GaAl₂P₃ (space group Cc, no. 9), -1.5% biaxial strain in the (001) plane; HSE06@PBE; calculated energy gap 2.2 eV
ordered Zr₀.₂₅Ti₀.₇₅O₂ (space group P2, no. 3), -0.8% uniaxial strain along [001]; HSE03; calculated energy gap 4.2 eV
PbSb₂S₂Te₂ (space group R-3m, no. 166); rVV10; incompressibility 39 GPa
Na₆AsBi (space group P-6m2, no. 187); SevenNet-0 (machine-learned potential) (remark: without LO-TO splitting); highest optical phonon frequency at Γ 175 cm-1
lead telluride (space group P6₃/mmc, no. 194); GW (G₀W₀@PBE); calculated lowest direct bandgap 1.359 eV; vs experiment: PbTe (rocksalt, Fm-3m): smallest direct gap = 0.32 eV (300 K, direct)
CoLaO₂Se (space group Pmm2, no. 25); PBE; D_calc 6.327 g/cm3; average nearest-neighbor distance 2.108 angstrom; length of lattice vector a 3.476 angstrom; lattice constant b 3.719 angstrom; c-axis lattice parameter 6.270 angstrom; average of the 2 shortest interatomic distances from the Se site 2.301 angstrom
Ta₂ZrHfO₈ (space group Pm, no. 6); r2SCAN; D_calc 9.512 g/cm3; average nearest-neighbor distance 2.068 angstrom; length of lattice vector a 5.395 angstrom; lattice constant b 3.300 angstrom; c-axis lattice parameter 7.799 angstrom; conventional unit cell angle β 107.2 °
HgNa₄P₂ (space group R-3m, no. 166); WC; calculated lowest direct bandgap 1.104 eV
barium sulfide (space group P6₃/mmc, no. 194), +2.4% uniaxial strain along [1-100]; PBE+D3; E_strained − E_unstrained 2.899 meV atom⁻¹; σ (uniaxial, tension positive) 1.286 GPa
In₂B₃N₅ (space group Fmm2, no. 42), at 1.5 GPa; SCAN (remark: doubtful); hole effective mass mh* harmonically averaged over directions 1.054 mₑ
ordered W₀.₂₅Mo₀.₇₅N (space group P2/m, no. 10); PET-MAD-S 1.6 (machine-learned potential); frequency of the lowest Γ-point optical mode (negative values denote imaginary frequencies) -230.8 cm-1
ordered GaTe₀.₇₅S₀.₂₅ (space group P3m1, no. 156), -3% biaxial strain in the (0001) plane; PBE0@PBE; calculated energy gap 1.8 eV
Cu₃SbSe₄ (space group I-42m, no. 121), +3% biaxial strain in the (001) plane, other dimensions held; PBEsol; density of states N(E) averaged over approximately EF ± 0.2 eV 0.392 states/eV per atom; E_strained − E_unstrained 16.93 meV atom⁻¹; mean in-plane stress σ∥ (positive = tensile) 3.866 GPa
SnO2 (space group P6222); PET-MAD-S 1.6+D3(BJ) (machine-learned potential); frequency of the lowest Γ-point optical mode (negative values denote imaginary frequencies) -108.1 cm-1
PdNiGe2 (space group P21/c); SevenNet-0 (machine-learned potential); atomic volume 15 Å^3/atom
Ce3ZrO8 (space group P4/mmm); r2SCAN (remark: doubtful); effective mass of electrons 3.31 mₑ
AlNi₆Au (space group P4/mmm, no. 123); PBE; calculated energy gap 0.0 eV
Zr2Ni (space group I4/mcm); PBEsol; D_calc 7.559 g/cm3; average nearest-neighbor distance 2.673 angstrom; length of lattice vector a 6.423 angstrom; c-axis lattice parameter 5.137 angstrom; average of the 10 shortest interatomic distances from the Ni site 2.694 angstrom; vs experiment: density = 7.234 g/cm³ (single crystal, 293 K), a = 6.483, c = 5.267 Å (CuAl2 (C16) type, 298 K)
ScMgKN₂ (space group P-4m2, no. 115), at 3 GPa; PBE; effective mass of electrons 0.40 mₑ
tungsten mononitride (space group P6₃mc, no. 186); r2SCAN+rVV10; density of states N(E) averaged over approximately EF ± 0.4 eV 0.372 states/eV per atom
potassium dichloroargentate (space group P-3m1, no. 164); PBEsol; atomic volume 24 Å^3/atom
Ni₆FeMn (space group P4/mmm, no. 123); MEAM (force field); atomic volume 11 Å^3/atom
Pd₂HfTe₄Se₂ (space group P3m1, no. 156), -0.8% biaxial strain in the (0001) plane; PBE+D3(BJ); density of states N(E) averaged over approximately EF ± 0.2 eV 0.486 states/eV per atom; E_strained − E_unstrained 1.137 meV atom⁻¹; mean in-plane stress σ∥ (positive = tensile) -0.924 GPa
In₂Ba (space group P4/nmm, no. 129), -3% uniaxial strain along [110]; HSE06; calculated energy gap 0.0 eV